First-principles data

FePt$_{2}$Cu [Pmmm, #47], under uniaxial strain of +2% in the [010] direction by EAM (force field) → total energy per atom referenced to zero strain 1.613 meV atom⁻¹, uniaxial stress (tension positive) 2.099 GPa